Computed values

Calculations on the reaction [C2H3O2]* + MoOF4 → F* + [C2H3O2]MoOF3 at a full inhibitor layer of acetic acid (bound by AcOH + NH2* → C2H3O2* + NH3; 4.3 per nm²) on amorphous Si3N4 with 4.3 NH2 and 4.3 NH per nm² (1.16 nm² cell) with r²SCAN+rVV10 (remark: an unconfirmed saddle; one patch of a glass that a learned potential made; the slab has a lower form) yield a reacting Mo-O distance at the transition state of 2.04 Å, a reacting F-Si distance at the transition state of 1.74 Å, a reacting Mo-F distance at the transition state of 2.89 Å and a reacting O-Si distance at the transition state of 3.10 Å.
Calculations on the reaction [C2H3O2]* + MoO2Cl2 → Cl* + [C2H3O2]MoO2Cl at a full inhibitor layer of acetic acid (bound by AcOH + OH* → C2H3O2* + H2O; 3.4 per nm²), less one molecule per cell, on non-crystalline SiO2 with 4.1 surface OH groups per square nanometer (A = 1.45 nm² per cell) with r²SCAN+rVV10 (remark: one patch of a glass that a learned potential made; the slab has a lower form) yield a reacting Mo-O distance at the transition state of 3.48 Å, a reacting Cl-Si distance at the transition state of 2.19 Å, a reacting Mo-Cl distance at the transition state of 2.80 Å and a reacting O-Si distance at the transition state of 2.03 Å.
Calculations on the reaction Mo(CO)6 → Mo(CO)5* + CO at a full inhibitor layer of bis(dimethylamino)dimethylsilane (bound by SiMe2(NMe2)2 + H* → SiC4H12N* + C2H7N; 1.8 per nm²) on amorphous Al2O3 with 7.2 OH per nm² (1.11 nm² cell) with r²SCAN+rVV10 (remark: one patch of a glass that a learned potential made; the slab has a lower form) yield a reacting Mo-O distance at the transition state of 2.69 Å and a reacting Mo-C distance at the transition state of 2.76 Å.